Relaxed structures from a DFT study of the reaction H2O* + O* → 2 OH* on Si-terminated NbSi2(10-12) precovered with 13.7 O per nm²

They can include metastable forms and reference structures, such as a clean host or a free molecule. Learned potentials proposed many of the starting structures, and made any amorphous part.

A slab (Nb27O21Si60), relaxed in rev-vdW-DF2 with the first 45 atoms held:
108
Lattice="14.3393 0 0 -4.658 10.7008 0 0 0 22.5" pbc="T T F"
Si 10.837 1.617 6
Si 6.56 2.243 6.037
Si -0.275 5.184 6
Si 9.787 5.81 6.037
Si 2.952 8.751 6
Si -1.325 9.377 6.037
Si 13.782 0.504 6.487
Si 2.67 4.071 6.487
Si 5.897 7.638 6.487
Nb 8.364 0.541 6.881
Si 4.105 1.081 6.863
Nb 11.592 4.108 6.881
Si 7.332 4.648 6.863
Nb 0.479 7.674 6.881
Si 10.559 8.215 6.863
Nb 0.284 2.986 7.313
Nb 3.511 6.553 7.313
Nb 6.738 10.12 7.313
Nb 1.702 0.082 7.744
Nb 4.929 3.648 7.744
Nb 8.156 7.215 7.744
Si 9.119 3.031 7.763
Si -1.993 6.598 7.763
Si 1.234 10.165 7.763
Si 12.238 1.901 8.138
Si 1.126 5.468 8.138
Si 4.353 9.035 8.138
Si 6.803 2.023 8.588
Si 2.526 2.649 8.626
Si 10.03 5.59 8.588
Si 5.753 6.216 8.626
Si -1.082 9.157 8.588
Si 8.981 9.783 8.626
Si 9.748 0.911 9.076
Si -1.364 4.478 9.076
Si 1.863 8.045 9.076
Nb 4.331 0.947 9.47
Si 0.071 1.487 9.451
Nb 7.558 4.514 9.47
Si 3.298 5.054 9.451
Nb 10.785 8.081 9.47
Si 6.525 8.621 9.451
Nb 10.589 3.393 9.901
Nb -0.523 6.96 9.901
Nb 2.704 10.526 9.901
Si 5.046 3.436 10.297
Nb 0.851 4.051 10.308
Si 8.356 7.034 10.341
Si -2.793 10.598 10.296
Nb 11.998 0.458 10.411
Nb 4.104 7.642 10.426
Si 8.21 2.305 10.688
Si 11.468 5.856 10.68
Si 0.375 9.425 10.691
Si 2.747 2.489 11.25
Si 6.016 6.035 11.152
Si 1.665 6.522 11.229
Si 9.312 9.557 11.19
Si 12.844 3.016 11.32
Si 4.923 10.2 11.3
Si -2.095 8.468 11.509
Si 5.73 1.251 11.579
Si 8.918 4.878 11.59
Nb 0.407 1.352 12.016
Si 10.359 1.868 12.004
Si -0.824 5.451 11.974
Nb 6.856 8.477 12.032
Nb 3.537 4.875 12.058
Si 2.407 9.15 12.168
Nb 6.535 3.783 12.333
Nb 3.409 0.181 12.36
Nb 10.048 7.265 12.615
Nb 10.983 4.409 12.829
Nb 7.924 0.989 12.928
Nb -0.026 8.047 12.958
Si 4.37 7.681 13.139
O 8.137 7.304 13.307
O 4.779 3.715 13.444
O 1.701 0.267 13.519
Si 12.058 0.713 13.455
Si -4.151 9.836 13.505
Si 7.034 6.081 13.636
O 13.63 0.223 13.758
O 0.358 2.917 13.771
Si 1.765 6.473 13.819
Si 1.785 3.864 13.917
O 11.218 6.213 13.93
O 3.449 6.449 13.873
O 5.827 7.19 13.886
Si 4.883 9.833 13.861
Si 5.669 0.371 14.01
Si 3.99 2.331 14.002
Si -1.274 3.249 13.999
O -0.121 9.862 13.977
O 6.57 10.046 13.975
O 7.524 2.765 14.068
Si -1.5 6.048 14.246
Si 8.465 4.063 14.283
O 10.265 8.491 14.324
O 12.218 1.968 14.579
O 10.013 3.924 14.578
O 8.804 0.315 14.681
O 1.331 5.205 14.799
O -0.829 7.387 14.793
O 2.712 2.886 14.876
O 5.048 1.547 15.013
O -1.366 4.574 15.01
O 7.686 5.333 14.99
